1. protoenstatite (MgSiO$_3$): HSE06 hybrid DFT net magnetic moment 0.00 μB per atom